Simulation summary

We ran PBEsol on a neutral F vacancy (V_F) (next to 1 Sc and 1 Sn) in ScSnF₅ in C2/c, #15 (28-atom cell) and found that its net spin moment of the cell is 1 μB and its largest spin moment on one atom is 0.123 μB. We ran LDA on a neutral Zr self-interstitial (Zrᵢ) in Ba₃ZrTi₂O₉ in Amm2, #38 (30-atom cell) (remark: doubtful) and found that its net spin moment of the cell is 0.204 μB and its largest spin moment on one atom is 0.025 μB. When a neutral O self-interstitial (Oᵢ) in iron(III) vanadate-IV (24-atom cell) is calculated with r2SCAN+rVV10 (remark: not the ground state), the net spin moment of the cell is 20 μB and the largest spin moment on one atom is 3.909 μB. When a substitutional Mn impurity at the Sc site (Mn_Sc) in delafossite ScCuO₂ in R3̄m, #166 (1 in 13) is calculated with r2SCAN+rVV10, the net spin moment of the cell is 4 μB and the largest spin moment on one atom is 3.704 μB.